1. MoSi2 (I4/mmm), free-standing 0.59 nm thick (101) film, 6 atomic layers, both faces Si-terminated and cut 0.99 Å above the next Mo layer, with 7.4 Cl atoms/nm² adsorbed in an ordered layer on the top face, 300 K, current along [010]: r2SCAN (remark: not checked against measurements; the adsorbed atoms are so close that they probably repel and overlap) ballistic-limit G/W (chemical potential shift Δμ = -0.2 eV) 3.09 G₀/nm, ballistic-limit G/W (chemical potential shift Δμ = -0.1 eV) 3.19 G₀/nm, ballistic-limit G/W (chemical potential shift Δμ = +0.1 eV) 3.05 G₀/nm, ballistic-limit G/W (chemical potential shift Δμ = +0.2 eV) 3.32 G₀/nm
2. PtAl (#198), freestanding 0.34 nm thick membrane with (110) surface orientation, made, 6 atomic layers thick, Al outermost and Al/Pt second on each side, 0.65 Å apart before relaxation, current in the [001] direction at 300 K: RPBE on rescaled r2SCAN geometries (remark: not checked against measurements) width-normalised Sharvin conductance GSh/W 4.65 G₀/nm, G_ballistic/A 1.03 ×10¹⁵ S/m², ballistic G/A as a fraction of the bulk value 4.45, conductivity normalised by its bulk value at the same constant τ 5.61
3. iridium (#225), freestanding 1.73 nm thick membrane with (100) surface orientation, made, 9 ML, T = 300 K, I ∥ [001]: PBEsol on rescaled r2SCAN geometries (remark: not checked against measurements) ballistic-limit G/W (chemical potential shift Δμ = -0.2 eV) 37.0 G₀/nm, ballistic-limit G/W (chemical potential shift Δμ = -0.1 eV) 35.9 G₀/nm, ballistic-limit G/W (chemical potential shift Δμ = +0.1 eV) 40.0 G₀/nm, ballistic-limit G/W (chemical potential shift Δμ = +0.2 eV) 41.3 G₀/nm
4. tungsten disilicide (#139), freestanding 0.68 nm thick membrane with (110) surface orientation, made, slab of 3 atomic layers, ordered H adlayer (5.6 atoms/nm²) on the top surface, 300 K, transport along [1-1-1]: PBEsol on rescaled r2SCAN geometries (remark: not checked against measurements) width-normalised Sharvin conductance GSh/W 5.92 G₀/nm, G_ballistic/A 0.674 ×10¹⁵ S/m², ballistic G/A as a fraction of the bulk value 4.02, conductivity normalised by its bulk value at the same constant τ 1.83, ballistic conductance normalised by that of the bare film for the same transport direction 0.802
5. platinum silicide (#62), freestanding 1.19 nm thick membrane with (001) surface orientation, made, atomic layers: 16, termination: Si on Pt (both faces), unrelaxed first interlayer spacing: 0.66 Å, temperature: 300 K, current direction: [010]: PBEsol on rescaled r2SCAN geometries (remark: not checked against measurements) ballistic-limit G/W (chemical potential shift Δμ = -0.2 eV) 7.97 G₀/nm, ballistic-limit G/W (chemical potential shift Δμ = -0.1 eV) 7.52 G₀/nm, ballistic-limit G/W (chemical potential shift Δμ = +0.1 eV) 6.77 G₀/nm, ballistic-limit G/W (chemical potential shift Δμ = +0.2 eV) 7.83 G₀/nm
6. osmium (#194), freestanding 1.73 nm thick membrane with (0001) surface orientation, made, 8 ML, T = 300 K, I ∥ [1-100]: r2SCAN (remark: not checked against measurements) ballistic-limit G/W (chemical potential shift Δμ = -0.2 eV) 28.0 G₀/nm, ballistic-limit G/W (chemical potential shift Δμ = -0.1 eV) 28.8 G₀/nm, ballistic-limit G/W (chemical potential shift Δμ = +0.1 eV) 29.6 G₀/nm, ballistic-limit G/W (chemical potential shift Δμ = +0.2 eV) 29.8 G₀/nm
7. CoSi (P213), free-standing 0.66 nm thick (100) film, 12 atomic layers, both faces Co/Si-terminated and cut 0.87 Å above the next Co/Si layer, with 5.2 N atoms/nm² adsorbed in an ordered layer on the top face, 300 K, current along the less conductive in-plane <100> axis: PBEsol on rescaled r2SCAN geometries (remark: not checked against measurements; functionals differ widely on its moments) width-normalised Sharvin conductance GSh/W 2.38 G₀/nm, G_ballistic/A 0.280 ×10¹⁵ S/m², ballistic G/A as a fraction of the bulk value 3.70, conductivity normalised by its bulk value at the same constant τ 2.33, majority-spin fraction of the ballistic conductance 52 %, ballistic conductance normalised by that of the bare film for the same transport direction 0.692
8. ruthenium (#194), freestanding 0.7 nm thick membrane with (10-10) surface orientation, made, 6 atomic layers thick, both surfaces Ru-terminated and cut 0.78 Å above the subsurface layer, ordered N overlayer of 8.7 atoms nm⁻² on top, T = 300 K, current in the [0001] direction: RPBE on rescaled r2SCAN geometries (remark: not checked against measurements; functionals differ widely on its moments) width-normalised Sharvin conductance GSh/W 6.73 G₀/nm, G_ballistic/A 0.734 ×10¹⁵ S/m², ballistic G/A as a fraction of the bulk value 0.445, conductivity normalised by its bulk value at the same constant τ 0.168, majority-spin fraction of the ballistic conductance 56 %, ballistic conductance normalised by that of the bare film for the same transport direction 0.552